Computed values

a-Al2SiO5, reaction Si-O + H2 → Si-H + H-O of one molecule with one Si-O bond, at one 1.61 Å bond picked for a low product, with the attacked Si bonded to 4 O, and the leaving O to 1 Si and 1 Al at an angle of 113° to the bond, in the product by r2SCAN+rVV10 (remark: a learned potential made the glass; other bonds change too) → Bader charge on the attacked Si atom 3.09 e, net atomic charge of the leaving O from Bader analysis -1.44 e, net Bader charge on the reacting molecule's attacking H -0.64 e, Bader effective charge of the H atom that undergoes transfer 0.62 e
amorphous Si40O40N18C10H14 cell representing SiOCN with 11 at.% H, reaction Si-C + HCl → Si-Cl + H-C of one molecule with one Si-C bond, at one 2.02 Å bond picked as typical, with the attacked Si bonded to 2 O and 2 C, and the leaving C to 4 Si at angles of 100°, 110° and 122° to the bond, before the molecule comes by r2SCAN+rVV10 (remark: the glass is a bond-switching model) → Bader charge on the attacked Si atom 2.97 e, net atomic charge of the leaving C from Bader analysis -2.73 e